Calculated properties

At the HSE06@PBE level, GeSi2N4 [Pm] (-0.8% biaxial strain in the (100) plane) shows a computed band gap of 4.97 eV.

At the HSEsol level, W2O3Se3 [Cmm2] shows a computed band gap of 0.00 eV.

At the HSE06@PBE level, BaTe3 [P-421m] (+2.4% uniaxial strain along [100], other dimensions held) shows a computed band gap of 1.21 eV.

At the PBEsol level, ordered Sn0.25Si0.75 [P3m1] (+1.2% strain applied along the [1-100] axis) shows a computed band gap of 0.00 eV.